According to r²SCAN, an ordered alloy with indium at a site fraction x = 1/8 on the aluminum sublattice of aluminum nitride in P63mc, #186 (wurtzite-type, uncharged Al7InN8 cell in space group P3m1, [0001] tensile loading with all other stresses relaxed to zero) has a true axial stress σt under 14% tensile strain of 36.6 GPa and a true axial stress σt under 15% tensile strain of 36.5 GPa.

At the r²SCAN level, titanium mononitride in Fm-3m, #225 (tensile axis ∥ [211], all other σij = 0) shows a true axial stress σt under 15% tensile strain of 41.6 GPa, a true axial stress σt under 17.5% tensile strain of 41.0 GPa and a true axial stress σt under 20% tensile strain of 38.9 GPa.

At the RPBE level, an ordered alloy with carbon at a site fraction x = 1/8 on the phosphorus sublattice of indium(III) phosphide in F-43m, #216 (neutral In8P7C supercell, space group F-43m, uniaxial tension along [111], all other stress components relaxed) shows a true axial stress σt under 1% tensile strain of 0.87 GPa, a true axial stress σt under 2.5% tensile strain of 2.15 GPa, a true axial stress σt under 5% tensile strain of 4.25 GPa, a true axial stress σt under 7.5% tensile strain of 6.16 GPa, a true axial stress σt under 10% tensile strain of 7.84 GPa and a true axial stress σt under 12.5% tensile strain of 8.93 GPa.

According to r²SCAN, iridium in Fm-3m, #225 (tensile axis ∥ [111], all other σij = 0) (remark: past the first instability in r2SCAN) has a true axial stress σt under 10% tensile strain of 44.3 GPa, a true axial stress σt under 12.5% tensile strain of 48.3 GPa, a true axial stress σt under 15% tensile strain of 49.8 GPa, a true axial stress σt under 17.5% tensile strain of 50.3 GPa, a true axial stress σt under 20% tensile strain of 49.8 GPa and a true axial stress σt under 22.5% tensile strain of 48.3 GPa.

At the RPBE level, titanium disilicide in Fddd, #70 (C54, lattice parameters b < a < c, under purely uniaxial tensile stress in the [101] direction) shows a true axial stress σt under 15% tensile strain of 20.0 GPa, a true axial stress σt under 16.2% tensile strain of 19.9 GPa and a true axial stress σt under 17.5% tensile strain of 19.1 GPa.

According to r²SCAN, gallium(III) nitride in P63mc, #186 (wurtzite, uniaxial strain perpendicular to the (11-20) plane, in-plane lattice parameters fixed) has a true axial stress σt under 1.2% tensile strain of 4.15 GPa, a true axial stress σt under 3% tensile strain of 10.1 GPa, a true axial stress σt under 6% tensile strain of 18.8 GPa, a true axial stress σt under 9% tensile strain of 25.8 GPa, a true axial stress σt under 12% tensile strain of 31.5 GPa and a true axial stress σt under 15% tensile strain of 35.9 GPa.

At the RPBE level, nickel monoaluminide in Pm-3m, #221 (strained along the (111) plane normal, no lateral cell relaxation) (remark: past the first instability in r2SCAN) shows a true axial stress σt under 33% tensile strain of 23.2 GPa and a true axial stress σt under 36% tensile strain of 22.9 GPa.

At the GGA-PBEsol level, cobalt disilicide in Fm-3m, #225 (C1 (fluorite) structure, hydrostatic pressure held at 8 GPa, pulled along [111] with the remaining stresses relaxed to that hydrostatic state, stress and strain zeroed after pressurization) (remark: past the first instability in r2SCAN) shows a true axial stress σt under 25% tensile strain of 37.3 GPa, a true axial stress σt under 27.5% tensile strain of 39.1 GPa, a true axial stress σt under 30% tensile strain of 39.4 GPa, a true axial stress σt under 32.5% tensile strain of 38.7 GPa and a true axial stress σt under 35% tensile strain of 36.9 GPa.

At the GGA-PBEsol level, silicon in Fd-3m, #227 (strained along the (100) plane normal, no lateral cell relaxation) shows a true axial stress σt under 1.2% tensile strain of 1.85 GPa, a true axial stress σt under 3% tensile strain of 4.56 GPa, a true axial stress σt under 6% tensile strain of 8.83 GPa, a true axial stress σt under 9% tensile strain of 12.8 GPa, a true axial stress σt under 12% tensile strain of 16.4 GPa and a true axial stress σt under 15% tensile strain of 19.6 GPa.

At the RPBE level, molybdenum disilicide in I4/mmm, #139 (C11b phase, under uniaxial tensile stress along [110]) (remark: past the first instability in r2SCAN) shows a true axial stress σt under 12.5% tensile strain of 31.6 GPa, a true axial stress σt under 15% tensile strain of 34.2 GPa, a true axial stress σt under 17.5% tensile strain of 35.8 GPa, a true axial stress σt under 20% tensile strain of 36.7 GPa, a true axial stress σt under 22.5% tensile strain of 36.8 GPa and a true axial stress σt under 25% tensile strain of 36.4 GPa.

At the GGA-PBEsol level, aluminum in Fm-3m, #225 (tensile axis ∥ [221], all other σij = 0) shows a true axial stress σt under 1% tensile strain of 0.89 GPa, a true axial stress σt under 2.5% tensile strain of 2.09 GPa, a true axial stress σt under 5% tensile strain of 3.82 GPa, a true axial stress σt under 7.5% tensile strain of 5.05 GPa, a true axial stress σt under 10% tensile strain of 5.66 GPa and a true axial stress σt under 12.5% tensile strain of 5.79 GPa.

According to RPBE, SiC in F-43m (in tension along [100], other stresses relaxed) has a true axial stress σt under 1% tensile strain of 3.22 GPa, a true axial stress σt under 2.5% tensile strain of 8.19 GPa, a true axial stress σt under 5% tensile strain of 16.8 GPa, a true axial stress σt under 7.5% tensile strain of 25.6 GPa, a true axial stress σt under 10% tensile strain of 34.4 GPa and a true axial stress σt under 12.5% tensile strain of 43.0 GPa.

According to GGA-PBEsol, HfO2 in P21/c (baddeleyite structure, axes a < b < c, β = 100°, in tension along [101], other stresses relaxed) has a true axial stress σt under 1% tensile strain of 2.55 GPa, a true axial stress σt under 2.5% tensile strain of 5.94 GPa, a true axial stress σt under 5% tensile strain of 9.98 GPa, a true axial stress σt under 6.2% tensile strain of 10.7 GPa, a true axial stress σt under 6.9% tensile strain of 10.7 GPa and a true axial stress σt under 7.5% tensile strain of 10.1 GPa.

According to RPBE, an ordered alloy with yttrium at a site fraction x = 1/8 on the gallium sublattice of gallium(III) arsenide in F-43m, #216 (neutral Ga7YAs8 supercell, space group F-43m, uniaxial tension along [111], all other stress components relaxed) has a true axial stress σt under 12.5% tensile strain of 6.09 GPa and a true axial stress σt under 15% tensile strain of 4.62 GPa.

According to optB88-vdW, carbon in P63/mmc, #194 (graphite-like structure, [10-10] tensile loading, zero lateral and shear stresses) has a true axial stress σt under 15% tensile strain of 95.7 GPa, a true axial stress σt under 17.5% tensile strain of 99.2 GPa, a true axial stress σt under 18.5% tensile strain of 99.6 GPa, a true axial stress σt under 20% tensile strain of 99.2 GPa and a true axial stress σt under 22.5% tensile strain of 96.6 GPa.

According to RPBE, silicon dioxide in P3121, #152 (α-quartz type, under purely uniaxial tensile stress along [10-11]) (remark: the indices depend on the axes' setting, which may be turned 180° about c from the usual one) has a true axial stress σt under 27.5% tensile strain of 42.1 GPa, a true axial stress σt under 28.6% tensile strain of 42.2 GPa, a true axial stress σt under 30% tensile strain of 42.0 GPa and a true axial stress σt under 32.5% tensile strain of 39.6 GPa.

According to r²SCAN, Cu in Fm-3m (in uniaxial strain normal to (110), lateral lattice held) (remark: past the first instability in r2SCAN) has a true axial stress σt under 15% tensile strain of 19.0 GPa, a true axial stress σt under 18% tensile strain of 20.2 GPa, a true axial stress σt under 21% tensile strain of 21.0 GPa, a true axial stress σt under 24% tensile strain of 21.5 GPa, a true axial stress σt under 27% tensile strain of 21.9 GPa and a true axial stress σt under 30% tensile strain of 22.2 GPa.

According to r²SCAN, tantalum mononitride in P-6m2, #187 (WC structure, uniaxial tensile stress along [0001] superimposed on a constant 8 GPa hydrostatic pressure, stress and strain measured from the pressurized state) has a true axial stress σt under 15% tensile strain of 93.4 GPa.

According to RPBE, ruthenium aluminide in Pm-3m, #221 (strained along the (100) plane normal, no lateral cell relaxation) (remark: past the first instability in r2SCAN) has a true axial stress σt under 18% tensile strain of 30.5 GPa and a true axial stress σt under 21% tensile strain of 31.8 GPa.

At the RPBE level, ruthenium metal in P63/mmc, #194 (tensile axis [0001], superimposed isotropic tension held at 2 GPa, remaining stresses relaxed, with the hydrostatically expanded crystal as the stress and strain reference) (remark: past the first instability in r2SCAN) shows a true axial stress σt under 7.5% tensile strain of 30.9 GPa, a true axial stress σt under 10% tensile strain of 37.7 GPa, a true axial stress σt under 12.5% tensile strain of 42.5 GPa, a true axial stress σt under 15% tensile strain of 44.9 GPa, a true axial stress σt under 17.5% tensile strain of 45.3 GPa and a true axial stress σt under 20% tensile strain of 44.7 GPa.

At the r²SCAN level, Ge in Fd-3m (under a constant hydrostatic tension of 2 GPa, in tension along [100], other stresses relaxed, stress and strain counted from the hydrostatic state) shows a true axial stress σt under 15% tensile strain of 12.7 GPa, a true axial stress σt under 17.5% tensile strain of 13.9 GPa, a true axial stress σt under 20% tensile strain of 14.9 GPa, a true axial stress σt under 22.5% tensile strain of 15.7 GPa, a true axial stress σt under 25% tensile strain of 16.3 GPa and a true axial stress σt under 27.5% tensile strain of 16.4 GPa.